DFT results

GGA-PBEsol run on Al₈N₄AsP₃ (Cm) finished: mixing enthalpy with respect to Pmn21 Al₂NP and Pmn21 Al₂NAs = 3.176 meV per atom